DFT results

Compound, System, Theory, Remark, Result
amorphous SiO2 surface with an OH density of 4.1 nm⁻², "reaction O-H* + Ru(EtCp)2 → O-Ru(EtCp)* + EtCpH (Ru(EtCp)2 = bis(ethylcyclopentadienyl)ruthenium) at a full inhibitor layer of benzoic acid (bound by PhCOOH + OH* → C7H5O2* + H2O; 3.4 per nm²), slab cell with a surface area of 1.45 nm²", rev-vdW-DF2//r²SCAN+rVV10, "not checked against measurements; from a constrained structure, not a true saddle; one patch of a glass that a learned potential made; the slab has a lower form", TS energy relative to separated reactants 6.29 eV; reaction barrier from the adsorbed state 6.98 eV
clean (111) surface of copper, "reaction [CH3O3S]* + Hf(NMe2)4 → NMe2* + [CH3O3S]Hf(NMe2)3* (Hf(NMe2)4 = tetrakis(dimethylamido)hafnium) at a full inhibitor layer of methanesulfonic acid (bound by MeSO3H → CH3SO3* + ½ H2; 5.4 per nm²), slab cell with a surface area of 1.48 nm²", rev-vdW-DF2//r²SCAN+rVV10, "not checked against measurements; a lower path may exist; an inhibitor lifts off the surface, over an unknown barrier; from a constrained structure, not a true saddle; includes a rearrangement of the surface; other bonds change too; the reference layer relaxed to a lower form; the top may be a constrained point on the way into the layer", TS energy relative to separated reactants 0.21 eV
(2×1) oxygen-covered Mo(110) surface (½ ML in threefold sites), "reaction [C4H9S]* + HfCl4 → Cl* + [C4H9S]HfCl3 at a full inhibitor layer of butanethiol (bound by BuSH → C4H9S* + ½ H2; 5.0 per nm²), slab cell with a surface area of 1.82 nm²", rev-vdW-DF2//r²SCAN+rVV10, "not checked against measurements; from a constrained structure, not a true saddle; the products lie above the transition state; the top may be a constrained point on the way into the layer", TS energy relative to separated reactants 1.01 eV
bare TiN(100), "reaction Ru(tmm)(CO)3 → Ru(tmm)(CO)2* + CO* (Ru(tmm)(CO)3 = tricarbonyl(trimethylenemethane)ruthenium) at a full inhibitor layer of diethyl disulfide (bound by Et2S2 → 2 C2H5S*; 2.8 per nm²), 1.78 nm² cell", r²SCAN+rVV10, not checked against measurements, "TS energy relative to separated reactants 1.97 eV; ΔETS = ETS(with inhibitor) − ETS(without inhibitor), best site on each surface 2.74 eV; reaction energy with the products still adsorbed, referenced to the separated reactants 0.75 eV"
"amorphous WO3, OH coverage 4.1 nm⁻² (native WOx model)", "reaction O-H* + MoO2Cl2 → O-MoO2Cl* + HCl at a full inhibitor layer of butylphosphonic acid (bound by BuPO3H2 + OH* → PC4H10O3* + H2O; 1.4 per nm²), less one molecule per cell,, slab cell with a surface area of 1.46 nm²", rev-vdW-DF2//r²SCAN+rVV10, "not checked against measurements; a lower path may exist; from a constrained structure, not a true saddle; one patch of a glass that a learned potential made; the constraint may raise the top", "TS energy relative to separated reactants 0.07 eV; reaction barrier from the adsorbed state 0.78 eV; ΔETS = ETS(with inhibitor) − ETS(without inhibitor), best site on each surface 0.18 eV"
clean (110) surface of tungsten, "reaction MoF6 → MoF6* (between the inhibitors) at a full inhibitor layer of ethanol (bound by EtOH → C2H5O* + ½ H2; 6.7 per nm²), slab cell with a surface area of 1.48 nm²", r²SCAN+rVV10, not checked against measurements; the top may be a constrained point on the way into the layer, TS energy relative to separated reactants -1.25 eV
bare amorphous HfO2, "reaction Ru(tmm)(CO)3 → Ru(tmm)(CO)2* + CO (Ru(tmm)(CO)3 = tricarbonyl(trimethylenemethane)ruthenium), 1.19 nm² cell", r²SCAN+rVV10, this method missed its lab check on barriers; one patch of a glass that a learned potential made, TS energy relative to separated reactants 0.14 eV
clean (0001) surface of ruthenium, "reaction Ru(EtCp)2 → C14H17Ru* + H* (by C-H scission; Ru(EtCp)2 = bis(ethylcyclopentadienyl)ruthenium) at a full inhibitor layer of (tert-butyl)(dimethylamino)dimethylsilane (bound by SiMe2(tBu)(NMe2) → SiC8H20N* + ½ H2; 1.9 per nm²), slab cell with a surface area of 1.57 nm²", rev-vdW-DF2//r²SCAN+rVV10, "not checked against measurements; an unconfirmed saddle; the inhibitors move aside, over an unknown barrier", "TS energy relative to separated reactants 1.49 eV; reaction barrier from the adsorbed state 2.24 eV; ΔETS = ETS(with inhibitor) − ETS(without inhibitor), best site on each surface 3.32 eV"
"native cobalt oxide, modelled as wurtzite CoO(0001) with 5.7 bridging OH/nm²", "reaction Mo(C6H6)2 → Mo(C6H6)* + C6H6, slab cell with a surface area of 1.40 nm²", r²SCAN+rVV10, this method missed its lab check on barriers; a lower path may exist; a structure isn't fully relaxed, TS energy relative to separated reactants 0.16 eV
"bare cubic TaN(100), distorted", "reaction MoOCl4 → MoOCl3* + Cl*, 1.54 nm² cell", RPBE//r²SCAN+rVV10, r2SCAN+rVV10 missed its lab check on barriers; a structure isn't fully relaxed; its electronic state is in doubt; other bonds change too; the ideal slab's distortion is peculiar to this cell, TS energy relative to separated reactants -4.37 eV; largest barrier from any local minimum along the path 0.49 eV